Compound	Space group	Functional	E_f [eV per atom]
Ta3NbCo2	Fmm2	DFT (r2SCAN)	-0.2